DFT results

compound	symmetry	theory	electronic contribution to the dielectric constant	lowest zone-center optical phonon frequency [cm^-1]	maximum phonon frequency ω_max at Γ (with NAC) [cm^-1]
LuAlO₃	R3c	r²SCAN	3.86	105	777